DFT results

Within DFT-LDA, KBaAgHfS4 in P-42c is found to have a calculated band gap of 1.41 eV.
geikielite (MgTiO3) in R-3 (-1.5% uniaxial strain along [0001]) was studied in HSE06+BSE, where its binding energy of the lowest zero-momentum exciton equals 0.933 eV, its optical gap (lowest bright exciton) equals 4.470 eV and its n(589 nm) with excitonic effects equals 2.228. Experimentally, unstrained MgTiO3 (geikielite (hexagonal), R-3) has a refractive index of 2.19 (mean index).
Within PBEsol+DMFT, monoclinic LuMnOTe₂ in No. 12 (lattice parameters set to LaMnOTe₂ values) is found to have a maximum dynamically screened moment of a d shell in the paramagnetic state of 4.290 μB and a largest instantaneous d-shell moment m_inst of 4.349 μB.
tetragonal PdCuSn₄ in No. 123 was studied in r2SCAN meta-GGA, where its C33 equals 119.6 GPa, its C44 equals 13.66 GPa, its Voigt-Reuss-Hill Poisson ratio ν_VRH equals 0.403, its longitudinal sound velocity vl (polycrystalline) equals 3.612 km s⁻¹, its transverse elastic wave velocity in the polycrystal equals 1.456 km s⁻¹ and its Debye characteristic temperature from elastic data equals 174.1 K.